{"formula": "monoclinic intermetallic Fe3Pt2Ni", "sg": "C2/m", "case": "(100) surface, 19.2 Å film", "xc": "GAM", "remark": "doubtful: it includes the strain energy of another functional's geometry", "surface formation energy [J/m2]": 1.36}
{"formula": "La2OSeF2", "sg": "R-3m", "case": "Bi substituting for Se, 16.7% Bi", "xc": "DFT-r2SCAN", "total spin moment m_s of the cell [Bohr magnetons]": 1, "maximum spin magnetic moment on a single atom [Bohr magnetons]": 0.491}